IrCl(CO)₃* + H* → Ir(CO)₃* + HCl* on Al/Ir-terminated IrAl(110) with 7.8 H/nm² precoverage, cell cross-section 1.02 nm^2; rev-vdW-DF2 (remark: the layer rearranges into a higher form than its reference, and a lower one may exist); iridium-chlorine distance in the activated complex (bond being broken) 3.26 Å; Cl···H distance in the TS geometry (bond making) 1.35 Å; magnitude of the imaginary frequency at the transition state in the rigid-slab approximation 43 cm^-1; net charge on the adsorbate at the saddle point (Bader partitioning) -1.01 e; ΔZPE‡ (forward) -0.01 eV